Computed values

1. FeKO$_5$Pa (C2/c, no. 15): r2SCAN+U electron effective mass 1.10 m_e
2. LiLa4Cd3 (I4/mmm): r2SCAN colour CIELAB (L*) 79, colour CIELAB (a*) 2, colour CIELAB (b*) -2, colour CIELAB (C*) 2
3. Ca3Ni6IrB2 (R-3m): r2SCAN absorption of a small sphere in water (400 to 700 nm) 20 μm²/μm³, absorption of a small sphere in water (700 to 1350 nm) 4.9 μm²/μm³
4. La$_2$Pd$_3$Sb$_4$Zn (P$\bar{4}$m2, no. 115): r2SCAN reflectance (450 nm) 51 %, reflectance (550 nm) 50 %, reflectance (633 nm) 50 %, reflectance (650 nm) 50 %